Relaxed structures from a DFT study of Re on Sb's site in BiSbTe3 (P2/m)

They can include metastable forms and reference structures, such as a clean host or a free molecule. Learned potentials proposed many of the starting structures, and made any amorphous part.

A periodic cell (Bi20ReSb19Te60, charge -2), relaxed in r2SCAN+rVV10:
100
Lattice="10.0357 4.3389 -10.3972 -2.5098 13.0166 10.3928 12.5419 4.3389 10.384" pbc="T T T"
Te 7.596 4.342 -6.679
Te 11.224 6.512 -6.603
Te 13.87 6.525 -3.764
Te 9.821 4.629 -3.459
Te 6.627 6.504 -3.488
Te 9.83 8.393 -3.436
Bi 5.021 4.357 -2.071
Bi 12.554 8.691 -2.059
Sb 16.293 6.517 -1.977
Sb 8.784 10.828 -2.047
Re 8.775 6.504 -1.911
Te 7.655 4.55 -0.231
Te 11.024 6.501 -0.234
Te 7.655 8.439 -0.226
Te 3.763 2.164 0.01
Te 3.751 6.497 -0.001
Te 15.074 8.685 0.009
Te 18.817 10.848 0.008
Te 11.306 10.861 0.005
Te 7.533 13.035 0.025
Te 11.298 15.192 0.007
Te 7.534 17.352 0.017
Bi 10.018 4.368 1.938
Sb 6.331 6.505 1.875
Bi 10.015 8.655 1.937
Sb 13.857 15.229 1.936
Bi 2.506 4.325 2.032
Sb 13.837 6.515 2.025
Bi 2.507 8.661 2.043
Bi 17.54 8.677 2.02
Sb 6.285 10.858 2.043
Sb 13.809 10.859 1.996
Sb 6.32 15.154 1.955
Bi 10.03 17.391 2.027
Sb 21.323 10.814 2.054
Bi 10.042 13.032 2.055
Bi 17.566 13.014 2.065
Te 12.59 8.658 3.648
Te 5.107 4.341 3.652
Te 8.711 6.5 3.693
Te 16.205 6.494 3.719
Te 5.109 8.66 3.654
Te 8.718 10.82 3.725
Te 5.097 12.969 3.655
Te 12.624 13.018 3.68
Te 20.153 13.017 3.732
Te 16.246 15.199 3.749
Te 12.644 17.4 3.664
Te 1.19 6.486 3.769
Te 16.261 10.852 3.762
Te 8.713 15.207 3.76
Te 3.82 6.518 6.625
Te 11.36 6.503 6.64
Te 3.838 10.85 6.644
Te 11.356 10.834 6.631
Te 3.838 15.195 6.62
Te 11.351 15.179 6.596
Te 18.891 15.178 6.626
Te 7.462 4.342 6.716
Te -0.051 8.647 6.698
Te 7.46 8.678 6.706
Te 14.982 8.684 6.675
Te 7.476 13.036 6.666
Te 14.988 12.993 6.671
Te 15.002 17.36 6.719
Bi 10.05 13.022 8.345
Bi 17.562 12.99 8.31
Sb 6.287 15.203 8.316
Bi 10.04 17.354 8.292
Bi 10.048 4.339 8.373
Sb 6.263 6.505 8.41
Sb 13.802 6.51 8.394
Bi 2.525 8.676 8.373
Bi 10.048 8.678 8.363
Sb -1.265 10.829 8.427
Sb 13.788 10.835 8.394
Sb 6.271 10.865 8.398
Bi 2.526 13.025 8.365
Sb 13.796 15.183 8.388
Bi 17.589 17.342 8.382
Te 5.033 8.689 10.404
Te 12.543 8.672 10.388
Te 8.79 10.849 10.387
Te 5.022 13.009 10.397
Te 12.541 13.005 10.383
Te 8.792 15.18 10.377
Te 16.295 15.176 10.393
Te 12.546 17.348 10.381
Te 16.317 19.528 10.391
Bi 15.018 17.305 12.339
Sb 11.309 10.831 12.402
Bi 7.523 13.03 12.403
Sb 3.779 15.193 12.419
Sb 11.296 15.19 12.36
Te 10.089 17.363 14.041
Te 10.104 13.023 14.071
Te 6.213 15.205 14.116
Te 13.728 15.178 14.138
Te 8.852 15.18 17.046
Te 12.479 17.349 17.099

A periodic cell (Bi20ReSb19Te60, charge -1, atomic moments summing to 1 μB), relaxed in r2SCAN+rVV10:
100
Lattice="10.0357 4.3389 -10.3972 -2.5098 13.0166 10.3928 12.5419 4.3389 10.384" pbc="T T T"
Te 10.029 4.345 -10.376
Te 7.595 4.361 -6.672
Te 11.213 6.526 -6.605
Te 13.854 6.52 -3.756
Te 6.61 6.509 -3.48
Te 9.816 4.616 -3.426
Te 9.83 8.428 -3.428
Bi 5.05 4.35 -2.027
Sb 16.284 6.512 -1.978
Bi 12.54 8.668 -2.014
Sb 8.773 10.834 -1.999
Re 8.781 6.507 -1.846
Te 7.665 4.539 -0.202
Te 11.031 6.498 -0.187
Te 7.66 8.454 -0.201
Te 3.765 2.173 0.005
Te 3.757 6.509 0.007
Te 15.047 8.687 0.01
Te 11.291 10.864 0.021
Te 18.809 10.859 0.009
Te 7.519 13.045 0.032
Te 15.056 13.033 0.015
Te 11.283 15.196 0.012
Sb 6.316 6.508 1.913
Sb 13.84 15.22 1.947
Bi 2.492 4.341 2.035
Bi 10.025 4.354 1.998
Sb 13.842 6.523 2.044
Bi 2.497 8.671 2.046
Bi 10.017 8.67 1.984
Bi 17.57 8.697 2.031
Sb 21.327 10.844 2.036
Sb 13.807 10.871 2.008
Sb 6.306 15.173 1.97
Bi 10.003 17.383 2.035
Sb 6.282 10.863 2.052
Bi 10.035 13.034 2.059
Bi 17.555 13.026 2.06
Te 5.099 4.348 3.668
Te 8.704 6.511 3.723
Te 16.213 6.511 3.737
Te 5.105 8.671 3.667
Te 12.601 8.674 3.679
Te 5.092 12.983 3.67
Te 12.613 13.031 3.696
Te 20.139 13.03 3.723
Te 12.623 17.41 3.677
Te 1.181 6.499 3.777
Te 8.713 10.841 3.755
Te 16.249 10.861 3.767
Te 8.7 15.224 3.77
Te 16.232 15.212 3.756
Te 3.811 6.501 6.65
Te 11.354 6.505 6.642
Te 3.831 10.841 6.645
Te 11.359 10.842 6.63
Te 3.842 15.188 6.633
Te 11.345 15.182 6.604
Te 18.89 15.188 6.639
Te 7.447 4.342 6.718
Te -0.06 8.652 6.708
Te 7.454 8.678 6.71
Te 14.993 8.682 6.695
Te 7.474 13.03 6.675
Te 14.987 12.996 6.682
Te 14.989 17.36 6.714
Bi 17.572 13.018 8.341
Sb 6.29 15.198 8.349
Bi 10.034 17.35 8.315
Bi 10.037 4.344 8.37
Sb 6.252 6.51 8.412
Sb 13.795 6.518 8.396
Bi 2.513 8.679 8.378
Bi 10.05 8.689 8.36
Sb -1.271 10.835 8.422
Sb 13.793 10.846 8.393
Sb 6.261 10.868 8.401
Bi 2.524 13.022 8.367
Bi 10.049 13.027 8.353
Sb 13.79 15.187 8.397
Bi 17.577 17.354 8.38
Te 12.539 8.679 10.395
Te 8.782 10.854 10.395
Te 5.011 13.009 10.407
Te 12.54 13.014 10.39
Te 8.789 15.186 10.389
Te 16.29 15.189 10.405
Te 12.542 17.351 10.395
Te 16.295 19.535 10.393
Sb 11.299 10.843 12.402
Bi 7.519 13.026 12.41
Sb 3.764 15.183 12.433
Sb 11.297 15.187 12.366
Bi 15.013 17.316 12.358
Te 10.1 13.031 14.081
Te 6.207 15.211 14.139
Te 13.723 15.19 14.148
Te 10.086 17.361 14.068
Te 8.843 15.182 17.044
Te 12.471 17.35 17.1

A periodic cell (Bi10ReSb9Te30, charge +1, net moment 3 μB), relaxed in HSE06:
50
Lattice="-7.5259 8.6777 0.0044 5.0161 4.3389 10.3884 2.5098 8.6777 -10.3928" pbc="T T T"
Te -5.007 17.353 -10.375
Sb 1.302 10.888 -8.432
Bi -2.527 13.024 -8.439
Te 0.115 13.064 -6.767
Te 0.082 8.711 -6.722
Te 3.715 10.871 -6.676
Te -3.847 15.213 -6.669
Te -1.185 6.515 -3.73
Te -1.199 15.191 -3.708
Te -5.088 13.047 -3.647
Te -0.932 10.862 -3.45
Te 2.293 8.927 -3.431
Te 2.316 12.788 -3.417
Sb 1.232 6.535 -1.988
Bi -2.512 8.661 -2.038
Sb -6.269 10.849 -2.007
Bi -2.488 13.042 -1.997
Bi 5.057 12.998 -2.041
Sb 1.254 15.164 -1.977
Bi -2.506 17.359 -2.028
Re 1.249 10.857 -1.77
Te 0.127 8.894 -0.177
Te 3.522 10.855 -0.172
Te 0.134 12.817 -0.156
Te 0.006 4.343 -0.016
Te -3.753 6.524 -0.014
Te 3.764 6.522 0.006
Te -3.762 10.845 -0.005
Te 3.762 15.208 0.005
Te 0.01 17.368 -0.011
Bi 2.5 4.362 2.001
Bi -5.01 8.732 2.008
Bi 2.495 8.698 2.018
Sb -1.222 10.869 1.985
Bi 2.51 13.039 2.032
Sb -1.256 15.244 2.044
Sb -1.241 6.499 2.051
Sb 6.348 10.924 2.054
Te -2.401 13.008 3.643
Te 1.217 6.521 3.713
Te 5.117 8.639 3.659
Te -2.403 8.677 3.651
Te 1.209 10.855 3.721
Te 1.213 15.205 3.694
Te 3.806 6.502 6.65
Te -0.086 8.671 6.733
Te -3.709 10.847 6.675
Te -0.075 13.043 6.711
Bi 2.527 8.667 8.352
Sb -1.25 10.826 8.404

A periodic cell (Bi10ReSb9Te30, net moment 2 μB), relaxed in HSE06:
50
Lattice="-7.5259 8.6777 0.0044 5.0161 4.3389 10.3884 2.5098 8.6777 -10.3928" pbc="T T T"
Bi -2.533 13.018 -8.456
Sb 1.297 10.874 -8.437
Te 0.111 13.048 -6.781
Te 0.068 8.676 -6.73
Te 3.72 10.853 -6.675
Te -3.856 15.198 -6.687
Te -1.182 6.507 -3.747
Te -5.091 13.042 -3.67
Te -1.21 15.182 -3.718
Te 2.287 8.902 -3.441
Te -0.941 10.86 -3.439
Te 2.303 12.779 -3.39
Bi -2.497 8.662 -2.068
Bi 5.041 12.98 -2.063
Sb 1.247 6.525 -2.003
Sb -6.275 10.84 -2.014
Bi -2.482 13.027 -2.008
Sb 1.245 15.153 -1.994
Bi -2.528 17.345 -2.028
Re 1.248 10.836 -1.8
Te 0.128 8.884 -0.177
Te 3.513 10.841 -0.17
Te 0.128 12.799 -0.186
Te -0.006 4.302 -0.014
Te -3.771 6.5 -0.016
Te 3.752 6.512 0.009
Te -7.516 8.669 0.008
Te -3.769 10.83 -0.021
Te 3.766 15.197 -0.007
Te -0.004 17.362 0.004
Sb -1.211 10.857 1.929
Bi 2.5 4.348 2.004
Sb -1.241 6.489 2.039
Bi -5.023 8.713 1.994
Bi 2.502 8.691 1.977
Sb 6.335 10.891 2.022
Bi 2.514 13.022 2.009
Sb -1.246 15.221 2.039
Te 5.131 8.626 3.643
Te -2.402 8.655 3.626
Te -2.407 12.999 3.633
Te 1.205 6.503 3.699
Te 1.2 10.849 3.687
Te 1.202 15.187 3.687
Te 3.791 6.492 6.637
Te -0.084 8.664 6.72
Te -3.728 10.825 6.662
Te -0.083 13.028 6.699
Bi 2.529 8.66 8.347
Sb -1.253 10.813 8.395

A periodic cell (Bi10ReSb9Te30, charge -1, net moment 1 μB), relaxed in HSE06 with forces of up to 0.12 eV/Å left:
50
Lattice="-7.5259 8.6777 0.0044 5.0161 4.3389 10.3884 2.5098 8.6777 -10.3928" pbc="T T T"
Sb 1.309 10.913 -8.466
Bi -2.57 13.029 -8.469
Te 0.122 13.04 -6.783
Te 0.07 8.654 -6.723
Te 3.733 10.863 -6.675
Te -3.88 15.203 -6.686
Te -1.185 6.517 -3.759
Te -1.196 15.165 -3.758
Te -5.08 13.053 -3.694
Te 2.286 8.927 -3.382
Te -0.942 10.858 -3.422
Te 2.306 12.784 -3.4
Bi -2.497 8.671 -2.066
Bi 5.035 12.988 -2.067
Bi -2.513 17.335 -2.06
Sb 1.269 6.51 -2.043
Sb -6.265 10.851 -2.006
Bi -2.461 13.029 -2.018
Sb 1.268 15.159 -2.046
Re 1.26 10.853 -1.839
Te 0.144 8.915 -0.204
Te 3.515 10.836 -0.191
Te 0.123 12.759 -0.189
Te -0.011 4.278 0.002
Te -3.775 6.501 -0.013
Te 3.741 6.524 0.011
Te -7.508 8.673 -0.003
Te -3.779 10.836 -0.023
Te 3.769 15.199 -0.009
Te 0.005 17.389 0.019
Bi 2.508 8.693 1.94
Sb -1.17 10.869 1.88
Bi 2.525 4.373 2.014
Bi -5.015 8.715 2.002
Sb 6.318 10.886 2.007
Bi 2.555 13.017 1.982
Sb -1.234 15.221 2.02
Sb -1.254 6.506 2.064
Te -2.419 8.616 3.65
Te 5.14 8.621 3.629
Te -2.394 13.04 3.625
Te 1.202 6.516 3.704
Te 1.197 10.861 3.66
Te 1.2 15.182 3.674
Te 3.789 6.497 6.637
Te -0.08 8.656 6.711
Te -3.729 10.829 6.65
Te -0.084 13.032 6.697
Bi 2.553 8.675 8.358
Sb -1.252 10.819 8.409

A periodic cell (Bi10ReSb9Te30, charge -2), relaxed in HSE06:
50
Lattice="-7.5259 8.6777 0.0044 5.0161 4.3389 10.3884 2.5098 8.6777 -10.3928" pbc="T T T"
Sb 1.31 10.916 -8.48
Bi -2.576 13.031 -8.462
Te 0.119 13.004 -6.766
Te 0.076 8.642 -6.702
Te -3.897 15.197 -6.658
Te 3.739 10.859 -6.645
Te -1.203 15.134 -3.757
Te -1.173 6.514 -3.731
Te -5.085 13.045 -3.667
Te 2.291 8.96 -3.376
Te -0.909 10.859 -3.394
Te 2.297 12.735 -3.401
Bi 5.037 13.016 -2.088
Sb 1.326 15.16 -2.093
Bi -2.497 17.309 -2.072
Sb 1.285 6.51 -2.005
Bi -2.497 8.682 -2.035
Sb -6.247 10.861 -1.988
Bi -2.456 13.014 -1.977
Re 1.269 10.849 -1.839
Te 0.157 8.929 -0.208
Te 3.514 10.834 -0.175
Te 0.115 12.727 -0.171
Te 0 4.273 0.017
Te -3.779 6.486 0.018
Te 3.749 6.525 0.037
Te -7.507 8.666 0.012
Te -3.781 10.829 0.006
Te 3.777 15.182 0.011
Te 0.016 17.389 0.031
Bi 2.521 8.69 1.93
Sb -1.144 10.886 1.874
Bi 2.529 4.382 2.049
Bi -5.026 8.703 2.034
Sb 6.331 10.871 1.978
Bi 2.589 12.999 2.008
Sb -1.19 15.228 2.046
Sb -1.269 6.51 2.111
Te 5.152 8.632 3.633
Te -2.368 13.044 3.637
Te 1.181 6.49 3.745
Te -2.447 8.572 3.7
Te 1.198 10.853 3.679
Te 1.219 15.183 3.719
Te 3.795 6.509 6.642
Te -0.081 8.654 6.731
Te -3.722 10.826 6.654
Te -0.078 13.038 6.709
Bi 2.572 8.69 8.395
Sb -1.254 10.843 8.447

A periodic cell (Bi10ReSb9Te30, charge +4), relaxed in HSE06 with forces of up to 0.16 eV/Å left:
50
Lattice="-7.5259 8.6777 0.0044 5.0161 4.3389 10.3884 2.5098 8.6777 -10.3928" pbc="T T T"
Sb 1.27 10.848 -8.358
Bi -2.506 12.97 -8.382
Te 0.112 8.739 -6.657
Te 0.115 13.03 -6.682
Te -3.847 15.18 -6.656
Te 3.701 10.85 -6.644
Te -1.194 6.512 -3.779
Te -1.176 15.184 -3.695
Te -5.121 13.042 -3.612
Te 2.313 8.943 -3.423
Te -0.916 10.905 -3.43
Te 2.343 12.75 -3.438
Sb 1.128 6.456 -2.012
Bi -2.588 8.59 -2.006
Sb -6.297 10.801 -2.019
Bi 5.081 12.981 -2.05
Sb 1.28 15.126 -2.022
Bi -2.437 17.391 -2.006
Re 1.176 10.761 -1.942
Bi -2.551 13.13 -1.906
Te 0.152 8.905 -0.298
Te 3.435 10.84 -0.289
Te 0.202 12.766 -0.237
Te 0.029 4.397 -0.087
Te -3.751 6.535 -0.061
Te 3.746 6.511 -0.025
Te -3.756 10.832 -0.007
Te 3.778 15.212 -0.007
Te 0.045 17.382 -0.046
Te 0.009 21.667 0.007
Sb -1.235 10.861 1.935
Bi 2.485 4.349 2
Bi -5.04 8.715 2.013
Bi 2.484 8.751 2.024
Bi 2.488 13.004 2.046
Sb -1.283 15.214 1.97
Sb -1.246 6.477 2.109
Sb 6.361 10.901 2.081
Te 5.103 8.594 3.639
Te -2.38 8.72 3.632
Te -2.364 12.974 3.601
Te 1.239 6.536 3.713
Te 1.193 10.833 3.743
Te 1.161 15.184 3.675
Te 3.815 6.47 6.608
Te -0.097 8.641 6.686
Te -3.69 10.844 6.651
Te -0.06 13.036 6.688
Bi 2.49 8.618 8.314
Sb -1.246 10.799 8.369

A periodic cell (Bi10ReSb9Te30, charge +3, net moment 1 μB), relaxed in HSE06:
50
Lattice="-7.5259 8.6777 0.0044 5.0161 4.3389 10.3884 2.5098 8.6777 -10.3928" pbc="T T T"
Sb 1.282 10.859 -8.355
Bi -2.515 13 -8.428
Te 0.085 8.713 -6.677
Te 0.117 13.049 -6.728
Te 3.706 10.844 -6.639
Te -3.83 15.194 -6.647
Te -1.185 6.497 -3.764
Te -5.134 13.029 -3.652
Te -1.179 15.209 -3.719
Te 2.28 8.938 -3.455
Te -0.947 10.863 -3.491
Te 2.325 12.776 -3.438
Bi -2.524 8.651 -2.066
Bi 5.067 12.979 -2.058
Sb 1.174 6.472 -1.997
Sb -6.29 10.796 -2.026
Bi -2.511 13.047 -2.021
Sb 1.253 15.162 -1.984
Bi -2.496 17.367 -2.041
Re 1.237 10.834 -1.848
Te 0.137 8.89 -0.244
Te 3.488 10.849 -0.221
Te 0.156 12.806 -0.214
Te 0.017 4.372 -0.068
Te -3.754 6.513 -0.025
Te 3.748 6.501 -0.011
Te -3.758 10.832 -0.026
Te 3.763 15.199 0.003
Te 0.031 17.333 -0.042
Te 0.007 21.666 0.007
Bi 2.494 4.356 1.998
Bi -5.03 8.715 1.997
Bi 2.499 8.696 1.996
Sb -1.223 10.853 1.953
Bi 2.492 13.01 2.033
Sb -1.266 15.229 2.024
Sb -1.234 6.483 2.074
Sb 6.353 10.915 2.118
Te -2.381 8.712 3.626
Te -2.384 12.961 3.619
Te 1.234 6.52 3.712
Te 5.099 8.606 3.669
Te 1.189 10.825 3.716
Te 1.181 15.181 3.685
Te 3.807 6.479 6.615
Te -0.104 8.649 6.715
Te -3.699 10.841 6.654
Te -0.083 13.024 6.677
Bi 2.501 8.64 8.329
Sb -1.242 10.819 8.392

A periodic cell (Bi10ReSb9Te30, charge +2), relaxed in HSE06 with forces of up to 0.12 eV/Å left:
50
Lattice="-7.5259 8.6777 0.0044 5.0161 4.3389 10.3884 2.5098 8.6777 -10.3928" pbc="T T T"
Te -4.993 17.346 -10.368
Sb 1.302 10.901 -8.356
Bi -2.513 12.993 -8.45
Te 0.08 8.747 -6.651
Te 0.125 13.062 -6.713
Te -3.837 15.195 -6.66
Te 3.714 10.858 -6.624
Te -1.187 6.501 -3.764
Te -5.133 13.052 -3.657
Te -1.171 15.215 -3.697
Te 2.261 8.932 -3.435
Te -0.948 10.891 -3.416
Te 2.335 12.794 -3.359
Bi -2.501 8.648 -2.059
Sb 1.178 6.499 -1.967
Sb -6.259 10.844 -2
Bi 5.108 12.992 -2.045
Bi -2.509 13.069 -2.011
Bi -2.514 17.377 -2.034
Re 1.286 10.874 -1.893
Sb 1.211 15.222 -1.921
Te 0.163 8.938 -0.235
Te 3.464 10.85 -0.249
Te 0.157 12.78 -0.234
Te 0.012 4.345 -0.032
Te -3.78 6.53 -0.021
Te 3.761 6.502 0.023
Te -3.759 10.843 -0.019
Te 3.763 15.207 0.007
Te 0.019 17.357 -0.027
Bi 2.515 8.701 1.947
Bi 2.507 4.354 2.005
Bi -5.019 8.725 2
Sb -1.207 10.857 1.962
Bi 2.481 13.026 2.041
Sb -1.252 15.223 2.049
Sb -1.227 6.503 2.086
Sb 6.336 10.963 2.139
Te -2.385 8.695 3.645
Te -2.393 12.983 3.631
Te 1.225 6.545 3.704
Te 5.125 8.629 3.668
Te 1.215 10.824 3.714
Te 1.213 15.176 3.714
Te 3.797 6.484 6.638
Te -3.713 10.858 6.657
Te -0.062 13.041 6.702
Te -0.112 8.664 6.754
Bi 2.51 8.651 8.348
Sb -1.232 10.857 8.412

A periodic cell (Bi10ReSb9Te30, charge +2, net moment 2 μB), relaxed in HSE06:
50
Lattice="-7.5259 8.6777 0.0044 5.0161 4.3389 10.3884 2.5098 8.6777 -10.3928" pbc="T T T"
Te -5.011 17.351 -10.362
Bi -2.525 13.015 -8.455
Sb 1.304 10.903 -8.389
Te 0.082 8.728 -6.668
Te 0.113 13.061 -6.732
Te 3.711 10.866 -6.641
Te -3.83 15.203 -6.636
Te -1.183 6.51 -3.759
Te -5.105 13.047 -3.662
Te -1.169 15.209 -3.719
Te -0.941 10.869 -3.463
Te 2.274 8.914 -3.439
Te 2.331 12.796 -3.419
Bi -2.508 8.659 -2.057
Bi 5.065 12.989 -2.066
Bi -2.505 17.372 -2.052
Sb 1.208 6.515 -1.984
Sb -6.262 10.842 -1.998
Bi -2.489 13.053 -2.021
Sb 1.252 15.184 -1.95
Re 1.256 10.865 -1.825
Te 0.143 8.915 -0.222
Te 3.496 10.86 -0.225
Te 0.153 12.804 -0.187
Te 0.01 4.341 -0.012
Te -3.764 6.529 -0.016
Te 3.747 6.514 0.002
Te -3.755 10.841 0
Te 3.765 15.207 0.016
Te 0.015 17.349 -0.017
Bi 2.503 4.358 2.001
Bi -5.033 8.727 2.012
Bi 2.502 8.702 1.987
Sb -1.218 10.868 1.983
Bi 2.495 13.023 2.044
Sb -1.267 15.237 2.042
Sb -1.233 6.506 2.093
Sb 6.357 10.951 2.132
Te -2.399 12.989 3.648
Te 1.231 6.536 3.717
Te 5.107 8.629 3.679
Te -2.401 8.696 3.656
Te 1.207 10.836 3.731
Te 1.192 15.191 3.686
Te 3.82 6.501 6.636
Te -3.703 10.854 6.649
Te -0.096 8.673 6.741
Te -0.073 13.038 6.7
Bi 2.523 8.658 8.35
Sb -1.234 10.841 8.42

A periodic cell (Bi10ReSb9Te30, charge +1, net moment 3 μB), relaxed in DD-RSH-CAM:
50
Lattice="-7.5259 8.6777 0.0044 5.0161 4.3389 10.3884 2.5098 8.6777 -10.3928" pbc="T T T"
Te -5.008 17.35 -10.376
Sb 1.3 10.885 -8.425
Bi -2.523 13.027 -8.424
Te 0.081 8.712 -6.694
Te 0.111 13.057 -6.738
Te 3.718 10.871 -6.642
Te -3.84 15.211 -6.634
Te -1.189 6.515 -3.765
Te -5.087 13.05 -3.678
Te -1.203 15.193 -3.742
Te 2.287 8.929 -3.459
Te -0.928 10.862 -3.474
Te 2.315 12.786 -3.438
Bi 5.055 13.001 -2.051
Sb 1.231 6.536 -1.991
Bi -2.513 8.661 -2.047
Sb -6.271 10.852 -2.011
Bi -2.489 13.044 -2.007
Sb 1.254 15.168 -1.982
Bi -2.507 17.361 -2.038
Re 1.25 10.857 -1.779
Te 0.119 8.889 -0.179
Te 3.53 10.859 -0.176
Te 0.132 12.825 -0.158
Te 0.005 4.345 -0.018
Te -3.751 6.524 -0.015
Te 3.765 6.522 0.007
Te -3.76 10.846 -0.006
Te 3.763 15.208 0.005
Te 0.007 17.366 -0.011
Bi 2.502 4.361 2.012
Bi -5.009 8.728 2.021
Bi 2.498 8.698 2.027
Sb -1.22 10.867 1.987
Bi 2.511 13.037 2.039
Sb -1.256 15.24 2.047
Sb -1.239 6.496 2.054
Sb 6.347 10.919 2.06
Te 1.224 6.52 3.746
Te 5.115 8.641 3.691
Te -2.402 8.674 3.678
Te -2.402 13.004 3.672
Te 1.217 15.206 3.723
Te 1.214 10.854 3.755
Te 3.801 6.503 6.615
Te -3.711 10.847 6.642
Te -0.085 8.674 6.705
Te -0.077 13.047 6.683
Bi 2.525 8.667 8.342
Sb -1.251 10.83 8.399

A periodic cell (Bi10ReSb9Te30, net moment 2 μB), relaxed in DD-RSH-CAM:
50
Lattice="-7.5259 8.6777 0.0044 5.0161 4.3389 10.3884 2.5098 8.6777 -10.3928" pbc="T T T"
Te -5.008 17.345 -10.387
Sb 1.295 10.871 -8.43
Bi -2.53 13.019 -8.441
Te 0.109 13.04 -6.752
Te 0.069 8.677 -6.701
Te -3.848 15.195 -6.653
Te 3.721 10.853 -6.641
Te -1.187 6.507 -3.783
Te -1.215 15.184 -3.753
Te -5.09 13.045 -3.7
Te 2.278 8.908 -3.465
Te -0.931 10.864 -3.463
Te 2.296 12.772 -3.407
Bi -2.498 8.66 -2.078
Bi 5.041 12.984 -2.073
Sb 1.244 6.525 -2.006
Sb -6.276 10.843 -2.019
Bi -2.484 13.031 -2.015
Sb 1.245 15.158 -1.998
Bi -2.529 17.347 -2.037
Re 1.247 10.834 -1.808
Te 0.122 8.879 -0.181
Te 3.517 10.846 -0.175
Te 0.129 12.804 -0.189
Te -0.006 4.306 -0.016
Te -3.766 6.502 -0.018
Te 3.753 6.511 0.01
Te -3.768 10.831 -0.022
Te 3.766 15.196 -0.008
Te -0.007 17.359 0.003
Sb -1.209 10.855 1.932
Bi 2.501 4.347 2.015
Sb -1.237 6.486 2.04
Bi -5.023 8.71 2.007
Bi 2.506 8.692 1.987
Sb 6.334 10.886 2.027
Bi 2.515 13.022 2.017
Sb -1.245 15.215 2.041
Te 1.213 6.504 3.73
Te 5.13 8.626 3.673
Te -2.399 8.654 3.651
Te 1.205 10.847 3.72
Te -2.406 12.995 3.662
Te 1.205 15.189 3.717
Te 3.787 6.491 6.602
Te -3.73 10.825 6.629
Te -0.085 8.667 6.692
Te -0.084 13.031 6.672
Bi 2.527 8.66 8.336
Sb -1.255 10.816 8.392

A periodic cell (Bi10ReSb9Te30, charge -1, net moment 1 μB), relaxed in DD-RSH-CAM:
50
Lattice="-7.5259 8.6777 0.0044 5.0161 4.3389 10.3884 2.5098 8.6777 -10.3928" pbc="T T T"
Sb 1.303 10.907 -8.454
Bi -2.56 13.031 -8.447
Te 0.116 13.032 -6.757
Te 0.074 8.66 -6.697
Te -3.874 15.201 -6.654
Te 3.73 10.862 -6.641
Te -1.19 6.517 -3.792
Te -1.201 15.168 -3.789
Te -5.079 13.055 -3.718
Te 2.282 8.934 -3.403
Te -0.934 10.86 -3.439
Te 2.301 12.774 -3.413
Bi -2.5 8.665 -2.075
Bi 5.038 12.991 -2.077
Bi -2.509 17.337 -2.068
Sb 1.26 6.508 -2.042
Sb -6.266 10.851 -2.012
Bi -2.466 13.035 -2.026
Sb 1.266 15.163 -2.047
Re 1.256 10.851 -1.852
Te 0.138 8.908 -0.211
Te 3.521 10.839 -0.196
Te 0.128 12.773 -0.19
Te -0.009 4.29 -0.001
Te -3.769 6.505 -0.012
Te 3.745 6.521 0.01
Te -7.51 8.671 -0.006
Te -3.775 10.836 -0.024
Te 3.768 15.198 -0.013
Te -0.001 17.38 0.014
Sb -1.175 10.865 1.889
Bi 2.522 4.368 2.027
Bi -5.018 8.712 2.018
Bi 2.512 8.693 1.957
Sb 6.315 10.881 2.009
Bi 2.554 13.02 1.99
Sb -1.232 15.213 2.016
Sb -1.248 6.504 2.061
Te 1.21 6.515 3.733
Te -2.416 8.623 3.67
Te 5.138 8.621 3.653
Te 1.203 10.861 3.69
Te -2.392 13.028 3.651
Te 1.206 15.183 3.7
Te 3.787 6.499 6.602
Te -3.728 10.829 6.619
Te -0.079 8.663 6.686
Te -0.087 13.035 6.673
Bi 2.547 8.675 8.343
Sb -1.254 10.822 8.402

A periodic cell (Bi10ReSb9Te30, charge -2), relaxed in DD-RSH-CAM with forces of up to 0.11 eV/Å left:
50
Lattice="-7.5259 8.6777 0.0044 5.0161 4.3389 10.3884 2.5098 8.6777 -10.3928" pbc="T T T"
Sb 1.297 10.902 -8.458
Bi -2.561 13.031 -8.431
Te 0.082 8.64 -6.687
Te 0.115 13.01 -6.744
Te 3.738 10.857 -6.612
Te -3.886 15.185 -6.638
Te -1.177 6.521 -3.758
Te -1.214 15.141 -3.789
Te -5.079 13.048 -3.694
Te 2.273 8.971 -3.394
Te -0.893 10.855 -3.388
Te 2.283 12.724 -3.417
Bi 5.028 13.007 -2.096
Sb 1.317 15.155 -2.085
Bi -2.508 17.313 -2.082
Sb 1.286 6.521 -2.007
Bi -2.498 8.679 -2.047
Sb -6.248 10.867 -1.997
Bi -2.46 13.019 -1.994
Re 1.282 10.854 -1.842
Te 0.156 8.929 -0.22
Te 3.524 10.833 -0.164
Te 0.121 12.739 -0.173
Te 0.004 4.289 0.019
Te -3.77 6.49 0.018
Te 3.759 6.523 0.042
Te -7.513 8.668 0.01
Te -3.773 10.833 0.007
Te 3.774 15.181 0.006
Te 0.008 17.379 0.028
Sb -1.152 10.876 1.891
Bi 2.522 8.694 1.956
Sb 6.32 10.858 1.974
Bi 2.578 13.001 2.016
Sb -1.192 15.215 2.032
Bi 2.525 4.378 2.065
Sb -1.262 6.509 2.097
Bi -5.031 8.7 2.052
Te -2.437 8.592 3.705
Te 5.152 8.624 3.651
Te 1.215 10.856 3.717
Te -2.36 13.026 3.659
Te 1.227 15.18 3.738
Te 1.194 6.498 3.767
Te 3.786 6.51 6.611
Te -3.728 10.826 6.626
Te -0.072 8.66 6.703
Te -0.086 13.044 6.687
Bi 2.567 8.689 8.372
Sb -1.255 10.839 8.429
